Calculated properties

r2SCAN with spin–orbit coupling run on monoclinic Ca2GeAs2 (P2_1/c) finished: spin splitting ΔEVB = 0.00 meV, valence-band spin-splitting constant = 0.00 eV Å, spin splitting of the conduction band = 0.00 meV, conduction-band spin-splitting coefficient α = 0.00 eV Å
r2SCAN shifted to the HSE06 gap run on monoclinic SrLa2TeO7 (P2_1/c) finished: RI at 589 nm (vibration direction 5° from a) = 1.98, refractive index at 589 nm for light polarized along b = 1.98, principal refractive index at 589 nm (axis nearly normal to the ab plane) = 1.99
r2SCAN+rVV10 shifted to the HSE06 gap run on tetragonal cesium plutonium oxide Cs2PuO5 (P4/mmm) finished: theoretical E_onset − Eg = 0.11 eV, photon energy hν at the 10 per micron onset of direct absorption = 3.44 eV, direct contribution to the absorption coefficient at 589 nm = 0.00 per μm, limiting efficiency of a 0.5-micrometre-thick solar cell based on the direct absorption spectrum = 8.1 %
r²SCAN run on orthorhombic La2Co9Al intermetallic (Cmmm) finished: average La Bader charge = 1.38 e, average Co Bader charge = -0.39 e, average Al Bader charge = 0.79 e
r2SCAN with spin–orbit coupling run on cubic cobalt germanide Co3Ge (Pm-3m) finished: orbital magnetic moment of cobalt with spins along the a axis = 0.062 Bohr magnetons
r²SCAN run on rhombohedral Be2(BO3)F (R-3c) finished: absolute value of eQV_zz/h at the boron nucleus = 2.56 MHz, highest nuclear quadrupole resonance frequency of boron = 1.28 MHz, principal component of the electric field gradient at the oxygen site = 6.20 ×10²¹ V/m², quadrupole asymmetry parameter for oxygen = 0.63, absolute value of eQV_zz/h at the oxygen nucleus = 3.84 MHz, highest nuclear quadrupole resonance frequency of oxygen = 1.08 MHz
HSE run on tetragonal manganese iridium oxide MnIrO4 (I4_1md) finished: maximum magnitude of the atomic-sphere moment μ(Mn) = 2.76 Bohr magnetons, maximum magnitude of the atomic-sphere moment μ(Ir) = 0.50 Bohr magnetons, maximum magnitude of the atomic-sphere moment μ(O) = 0.15 Bohr magnetons
r²SCAN run on cubic bismuth platinum selenide BiPtSe (P2_13) finished: Re εr at 633 nm wavelength = 5.8, ε2 at 633 nm = 19
r2SCAN+rVV10 run on monoclinic rubidium promethium erbium sulfide Rb3Pm2ErS6 (C2/m) finished: electron effective mass along the b axis = 0.50 m₀, electron effective mass me* along the a direction = 0.51 m₀, conduction-band effective mass normal to the (001) plane = 0.69 m₀
r2SCAN+rVV10 run on TlGdZnSe3 (Cmcm) finished: principal component of the electric field gradient at the zinc site = -3.50 ×10²¹ V/m², quadrupole asymmetry parameter for zinc = 0.24, absolute value of eQV_zz/h at the zinc nucleus = 10.3 MHz, highest nuclear quadrupole resonance frequency of zinc = 3.07 MHz
r²SCAN run on monoclinic calcium nickel phosphide CaNi3P2 (C2/m) finished: elastic constant C46 = 7.6 GPa
r²SCAN run on tetragonal sodium lithium copper oxide Na2LiCuO2 (P4_2/mnm) finished: convex hull distance ΔE_hull = 34 meV per atom, cohesive energy of the solid = 3.58 eV per atom, density ρ = 3.04 g/cm3
r²SCAN run on hexagonal TiRhSn intermetallic (P-62m) finished: CIELAB lightness = 79, CIELAB a* (+ red, − green) = 0.00, yellowness (b*) = 3, CIELAB chroma C* = 3
r²SCAN run on hexagonal Zr6RhSn2 intermetallic (P-62m) finished: DOS(EF) = 0.92 per eV per atom
r²SCAN run on tetragonal V2MoRh3 intermetallic (P4/mmm) (remark: metallic, and in good metals electrons carry most of the heat) finished: Pugh's ratio B/G = 2.28, longitudinal sound velocity vL = 6.43 km s⁻¹, transverse speed of sound = 3.38 km s⁻¹, average sound velocity = 3.78 km s⁻¹, θ_Debye = 470 K, glass limit of κ_lat = 1.3 W/m-K
r2SCAN+rVV10 run on rhombohedral gold tin telluride AuSn2Te (R-3m) finished: Re εr at 633 nm wavelength = -24, ε2 at 633 nm = 26
r²SCAN run on orthorhombic YbNiIn4 intermetallic (Cmcm) finished: density of states at the Fermi level with spin-orbit coupling = 0.82 per eV per atom
r²SCAN run on trigonal tantalum nickel arsenide TaNiAs2 (P-3m1) finished: ΔHf = -0.5 eV per atom
r²SCAN run on LaIrPH (P4/nmm) finished: 450 nm reflectance = 42 %, 550 nm reflectance = 46 %, 633 nm reflectance = 46 %, 650 nm reflectance = 46 %
r²SCAN run on orthorhombic ytterbium magnesium hydride YbMgH4 (Cmc2_1) finished: distance between the nearest magnesium and hydrogen atoms = 1.87 Å, distance between the nearest ytterbium and hydrogen atoms = 2.23 Å
r²SCAN run on monoclinic La4B6O15 (C2/c) finished: valence-band separation Ev1 − Ev2 = 0.00 eV
r²SCAN run on rhombohedral Mg3TeO6 (magnesium orthotellurate) (R-3) finished: elastic constant C15 = 25.8 GPa
r²SCAN run on orthorhombic Zr2Zn3Ga3 intermetallic (Pmmm) finished: Zr 4d PDOS at EF (states/eV/Zr atom) = 0.58, Zn 3d PDOS at EF (states/eV/Zn atom) = 0.009, Ga 4s PDOS at EF (states/eV/Ga atom) = 0.011, Ga 4p PDOS at EF (states/eV/Ga atom) = 0.14
r²SCAN run on trigonal sodium neptunium tantalum oxide NaNpTaO6 (P-31c) finished: theoretical Eg^dir = 1.95 eV, theoretical Eg (with SOC) = 1.70 eV
HSE run on rhombohedral CaIr(BO3)2 (R-3) finished: theoretical energy gap = 1.8 eV
r²SCAN run on orthorhombic WMo5 intermetallic (Cmmm) finished: mean ε2 over 800–2500 nm (interband only, no Drude term) = 20
r2SCAN+rVV10 run on Tl5I3Br2 (C2/m) finished: effective hole mass parallel to b = 0.40 m₀, hole mass 6° off the c-axis = 0.44 m₀, mh* (6° from a*) = 0.45 m₀
r2SCAN with spin–orbit coupling run on beta-tin tetraborate finished: r2SCAN band gap with spin-orbit coupling = 4.02 eV
r2SCAN+U run on Sr2NiReO6 (I4/m) finished: absolute value of eQV_zz/h at the nickel nucleus = 1.17 MHz, highest nuclear quadrupole resonance frequency of nickel = 0.587 MHz, principal component of the electric field gradient at the rhenium site = -5.66 ×10²¹ V/m², quadrupole asymmetry parameter for rhenium = 0.00, absolute value of eQV_zz/h at the rhenium nucleus = 266 MHz, highest nuclear quadrupole resonance frequency of rhenium = 79.7 MHz
r2SCAN+rVV10 run on monoclinic Rb6I3Br2Cl (C2/m) finished: n(Cl 3p) per atom summed over filled states = 5.8, VBM-referenced center of mass of the occupied Cl 3p partial DOS = -1.43 eV
r2SCAN+rVV10 run on trigonal Li2TeBr6 (P-31m) finished: effective mass of electrons = 1.00 m₀
r²SCAN run on orthorhombic La3CuAu3 intermetallic (Imm2) finished: avg. Bader vol. (La) = 23.7 Å³, avg. Bader vol. (Cu) = 18.7 Å³, avg. Bader vol. (Au) = 30.4 Å³